Simulation summary

AlGa₂P₂As (Imm2), +1% biaxial strain in the (010) plane by DFT-PBEsol => wavenumber of the lowest-lying optical phonon at the Brillouin zone centre (negative if imaginary) 94.25 cm-1, mean electronic dielectric constant ε_∞ 10.58, directionally averaged lattice thermal conductivity κ_L at 300 K 34.66 W/m-K, isotropic average of the lattice thermal conductivity tensor at 300 K in the absence of isotopic disorder 35.42 W/m-K, static refractive index n(0) averaged over directions 3.253
cubic GaSb, +4.5% shear strain between [110] and [001] by MACE-MPA-0 (machine-learned potential) => wavenumber of the lowest-lying optical phonon at the Brillouin zone centre (negative if imaginary) 196.3 cm-1
Sr₄Te₃ (R-3m), at 1 GPa by DFT-PBEsol => wavenumber of the lowest-lying optical phonon at the Brillouin zone centre (negative if imaginary) 40.64 cm-1
Pb₃Fe₂Mn (Cmmm) by PET-OMat-S (machine-learned potential) => wavenumber of the lowest-lying optical phonon at the Brillouin zone centre (negative if imaginary) 27.79 cm-1
SnCo₃CaGe (P-6m2) by DFT-HSE06 => wavenumber of the lowest-lying optical phonon at the Brillouin zone centre (negative if imaginary) 27.55 cm-1
Ir₃Ti (P6₃/mmc) by MACE-MPA-0 (machine-learned potential) => wavenumber of the lowest-lying optical phonon at the Brillouin zone centre (negative if imaginary) 96.80 cm-1
tetragonal HfSrO₃ (I4/mcm), +3% biaxial strain in the (001) plane by DFT-PBEsol => wavenumber of the lowest-lying optical phonon at the Brillouin zone centre (negative if imaginary) -111.0 cm-1, mean electronic dielectric constant ε_∞ 4.465, static refractive index n(0) averaged over directions 2.113, birefringence Δn (n_e − n_o) 0.033
GaInAlBAs₄ (Pm) by DFT-HSE06 => wavenumber of the lowest-lying optical phonon at the Brillouin zone centre (negative if imaginary) 62.42 cm-1
double perovskite Ba2CdWO6 (Fm-3m) by DFT-PBEsol => wavenumber of the lowest-lying optical phonon at the Brillouin zone centre (negative if imaginary) -106.0 cm-1, mean electronic dielectric constant ε_∞ 4.855, static refractive index n(0) averaged over directions 2.203, birefringence Δn (n_e − n_o) 0.000
AlB₃As₄ (R3m), at 16 GPa by DFT-r2SCAN => wavenumber of the lowest-lying optical phonon at the Brillouin zone centre (negative if imaginary) 62.12 cm-1
ordered Hf₀.₅Zr₀.₅Mn₂ (F-43m) by DFT-PBEsol => wavenumber of the lowest-lying optical phonon at the Brillouin zone centre (negative if imaginary) 132.9 cm-1
Cs2PbI2At2 (I4/mmm), at 1.5 GPa by DFT-r2SCAN => wavenumber of the lowest-lying optical phonon at the Brillouin zone centre (negative if imaginary) 13.51 cm-1, mean electronic dielectric constant ε_∞ 4.553, static refractive index n(0) averaged over directions 2.134
Ba2Mg2As2O (I4/mmm) by DFT-r2SCAN => wavenumber of the lowest-lying optical phonon at the Brillouin zone centre (negative if imaginary) 69.37 cm-1
InZnHf (P6₃/mmc) by MACE-MPA-0 (machine-learned potential) => wavenumber of the lowest-lying optical phonon at the Brillouin zone centre (negative if imaginary) -58.72 cm-1
SnTiSc₂O₇ (Cm) by DFT-r2SCAN => wavenumber of the lowest-lying optical phonon at the Brillouin zone centre (negative if imaginary) 86.23 cm-1, mean electronic dielectric constant ε_∞ 3.884, static refractive index n(0) averaged over directions 1.971
Zr₂S (P6₃/mmc), -0.75% uniaxial strain along [0001] by DFT-r2SCAN => wavenumber of the lowest-lying optical phonon at the Brillouin zone centre (negative if imaginary) 86.38 cm-1